Computed values

Within WC, monoclinic Ba$_{2}$InTe$_{4}$ [P2$_{1}$/m, No. 11] (remark: doubtful: it includes the strain energy of another functional's geometry) is found to have a ΔE$_{f}$ of -1.2 eV per atom. tetragonal Ba$_{2}$Mg$_{2}$AsSbF$_{2}$ [P4mm, No. 99] was studied in PET-MAD-S 1.6 (machine-learned potential), where its ΔE$_{f}$ equals -2.3 eV per atom. tetragonal W$_{2}$Ru [I4/mmm, No. 139] was studied in hybrid DFT (HSE06) (remark: doubtful: it includes the strain energy of another functional's geometry), where its ΔE$_{f}$ equals 0.3 eV per atom. trigonal WSn$_{4}$S$_{8}$Se$_{2}$ [P3m1, No. 156] was studied in DFT (LDA) (remark: doubtful: it includes the strain energy of another functional's geometry), where its ΔE$_{f}$ equals -0.4 eV per atom.